Simulation summary

The Cu_i–Ge_Si pair in low quartz (O2Si) (charge +2, spin 1/2, about C1 symmetry, nucleus: Cu with 4 O at 1.88 to 2.24 Å, part of the defect and with the most spin) was studied in r2SCAN on HSE06 geometries (remark: transition-metal guests' couplings missed their lab check; much of the isotropic part may be the PAW potential's error; the orbital term is left out, and may be large), where its isotropic ⁶³Cu hyperfine coupling a equals 132 MHz.